| compound | space group | system | functional | remark | result |
|---|---|---|---|---|---|
| Ag3In2Sn2 | C2/m | (001) surface, 9.6 Å film | rev-vdW-DF2 | doubtful | density of states within about 0.2 eV of the Fermi level 0.394 states/eV per atom |
| Ti2CGe | R-3m | Mo substituting for Ti, 1 in 14 | DFT-PBEsol | - | density of states within about 0.4 eV of the Fermi level 0.536 states/eV per atom |
| Sc₅SiSe₂S₃ | No. 12 | - | DFT-r2SCAN | - | mean distance from Se to its 4 nearest neighbours 2.700 Å; mean distance from S to its 4 nearest neighbours 2.642 Å |
| Ti₃Hf₅C₈ | No. 8 | substitutional Cl impurity at the C site (Cl_{C}) (site 4 of 8), substitution level 1/24 | DFT-r2SCAN | - | density of states within about 0.4 eV of the Fermi level 0.160 states/eV per atom |
| Bi₂RhMg₆ | No. 189 | - | HSE03 | - | calculated band gap 0.00 eV |
| CrV₁₁ | No. 65 | - | SevenNet-l3i5 (machine-learned potential) | - | lowest optical phonon at the zone centre (negative if imaginary) 96.66 cm⁻¹ |
| Al₆Cu₇ | No. 166 | - | PET-OMat-S (machine-learned potential) | - | elastic constant C44 15.45 GPa; Poisson's ratio (Hill average) 0.381; longitudinal speed of sound in a polycrystal 5.187 km/s; transverse speed of sound in a polycrystal 2.274 km/s; elastic Debye temperature 320.1 K |
| Hg₄CdSSe₄ | No. 44 | - | HSE12s | - | calculated smallest direct gap 0.309 eV |